| crystal | space group | case | functional | remark | result |
|---|---|---|---|---|---|
| In₂AlAs₃ | Imm2 | - | GLLB-SC | - | calculated minimum direct band gap 0.954 eV |
| Ta₃VSe₁₀ | Cm | +2% biaxial strain in the (001) plane | MACE-MPA-0 (machine-learned potential) | doubtful: it relaxed to a cell whose proportions differ from the given one's by over 8% | elastic strain energy 3.074 meV atom⁻¹; mean in-plane stress (negative in compression) 0.786 GPa |
| YInO3 | R32 | - | LDA | doubtful | hole effective mass (harmonic mean over directions) 2.215 m0 |
| Sc₉Ni₅Ge₈ | Immm | - | PBE | - | maximum spin magnetic moment on a single atom 0.000 Bohr magnetons |
| HfZrSn₂Se₈ | C2 | -3% biaxial strain in the (010) plane | PBEsol | - | volume 29 Å^3/atom |
| MoVSe₄ | P-6m2 | - | rev-vdW-DF2 | - | E_f -0.7 eV per atom |
| NbW₃S₇Se | Pm | +1.5% uniaxial strain along [010] | LAK | doubtful | DOS within ~0.4 eV of EF 0.213 states/eV per atom |
| Ta₂Si₃C₅ | R3m | - | SCAN | - | DOS within ~0.2 eV of EF 0.167 states/eV per atom |